PBEsol run on B₃MnRe₆ in P6₃mc finished: magnetic moment = 0.0 μB/atom